{"formula": "AlGeTe", "sg": "R-3m", "case": "(0001) surface", "xc": "DFT-r2SCAN", "ionization potential [eV]": 4.98}
{"formula": "MgCdSn2P4", "sg": "I-4", "case": "(100) surface", "xc": "r²SCAN+rVV10", "ionization potential [eV]": 5.19}
{"formula": "RbK₃Li₁₂Si₄O₁₆", "sg": "I4/m", "case": "(130) face", "xc": "DFT-r2SCAN", "ionization potential [eV]": 3.95}
{"formula": "La4PdO8", "sg": "Cmmm", "case": "(110) surface", "xc": "r²SCAN+U+rVV10", "ionization potential [eV]": 4.04}